formula	space group	system	method	remark	result	expt.
Mg2STe	P-6m2, hexagonal	-	DFT (PBE)	-	ΔHf -1.02 eV atom⁻¹	-
SrPbSnTiO6	I-4, tetragonal	-	DFT-LDA	-	harmonic mean of the directional hole effective masses 1.270 m_0	-
Ga3AsSb2	I-4m2, tetragonal	-	r2SCAN+D3(BJ)-ATM	-	K0 60 GPa	-
ScLaBiFeO6	R3, rhombohedral	-	SevenNet-l3i5+D3(BJ) (machine-learned potential)	-	lowest zone-centre optic mode frequency (negative when imaginary) 90.10 cm⁻¹	-
Cr3Ta3C4	P-3m1	at 5 GPa	DFT (PBEsol)	-	unit-cell edge length a 3.014 angstrom; c lattice constant 14.15 angstrom; crystal density 11.14 g/cm³; avg. NN distance rNN 2.050 angstrom; Ta-site bond distance averaged over the first neighbor shell 2.161 angstrom	-
Ta3Al5	Pmmm	-	DFT (PBE)	-	average DOS within approximately ±0.2 eV of the Fermi level 0.504 states/eV per atom	-
PdNiGeSi	Pmn21, orthorhombic	biaxially strained by +0.8% in the (001) plane	DFT (PBEsol)	-	unit-cell edge length a 3.474 angstrom; unit-cell edge length b 5.500 angstrom; c lattice constant 5.865 angstrom; crystal density 7.879 g/cm³; avg. NN distance rNN 2.367 angstrom; distance from germanium to the closest atom in its first coordination shell 2.404 angstrom	-
gray antimony (Sb)	-	external pressure of 1 GPa	LDA (VWN)	doubtful: the k-mesh, or the interpolation on it, may be too coarse	average DOS within approximately ±0.2 eV of the Fermi level 0.077 states/eV per atom	-
Sb2SeTe2	-	sheet, uniaxial strain of -1% parallel to the shortest primitive vector	DFT (PBEsol)	-	avg. NN distance rNN 2.929 angstrom; vertical distance between the top and bottom atoms 7.251 angstrom; distance from antimony to the closest atom in its first coordination shell 2.794 angstrom; longest center-to-vertex distance in the Sb coordination polyhedron 3.130 angstrom; in-plane lateral strain 0.280 %	-
fcc iron	-	-	PET-OMat-S (machine-learned potential)	-	polycrystalline longitudinal sound velocity 5.201 km/s; transverse elastic wave velocity in the polycrystal 3.338 km/s; Debye temperature ΘD from the average sound velocity 501.3 K	Fe (Im-3m): longitudinal speed of sound = 5.9 km/s (isotropic material), transverse speed of sound = 3.25 km/s (298 K, isotropic average from elastic moduli), Debye temperature = 477 K (from elastic constants, low-temperature limit)
AuIn4	Ccce, orthorhombic	biaxially strained by -1% in the (010) plane	vdW-DF2	-	atomic volume 31.1 Å³ per atom	-
Ti2WMoSi4	Pm	+3% biaxial strain in the (001) plane, other dimensions held	PET-MAD-S 1.6 (machine-learned potential)	doubtful: it relaxed to a cell whose proportions differ from the given one's by over 8%	strain energy per atom 33.17 meV per atom; average in-plane stress (tensile positive) 11.55 GPa	-
Sr3Ti2SnO9	P4/mmm, tetragonal	-	DFT (PBEsol)	doubtful	harmonic mean of the directional hole effective masses 1.129 m_0	-
PtSSe	-	sheet	GFN1-xTB (tight binding)	-	theoretical band-gap energy 1.25 eV	-
Al3P2As	Imm2	-	DFT (PBEsol)	-	longest center-to-vertex distance in the As coordination polyhedron 2.454 angstrom	-
CdSiCS	P3m1, trigonal	-1.5% strain along the [0001] axis, no transverse cell relaxation	PW91	-	harmonic mean of the directional hole effective masses 0.510 m_0	-